Within SevenNet-0 (machine-learned potential), tetragonal Ta2NbCo9 (#123) (+0.75% uniaxial strain along [110]) is found to have a strain energy Es of 0.378 meV atom⁻¹ and a uniaxial stress (+ tensile, − compressive) of 1.311 GPa.